Calculated properties

AsCu3S4 [P-43m], +3% uniaxial strain along [001], other dimensions held
functional: AM05
D(E) averaged from about 0.2 eV below to about 0.2 eV above E_F: 0.337 states/eV per atom